Calculated properties

Formula & System & Method & Remark & Adsorption energy before reaction (negative if bound) [eV] & Reaction energy (from the separated reactants to the separated products) [eV] & Reaction energy (from the separated reactants to the separated products, at the best site found) [eV] & Reaction energy (from the separated reactants to the adsorbed products, before desorption) [eV] \\
\hline
α-quartz SiO2(0001) with 9.7 geminal silanols per nm² & etch step (*O)SiF3 + SF4(g) → *OSF3 + SiF4(g) (SF4 breaking the last Si-O back bond; once the site has reacted with 1 HF), 1.44 nm² cell & RPBE//r²SCAN+rVV10 & not checked against measurements & 0.25 & 0.22 & -0.07 & 0.84 \\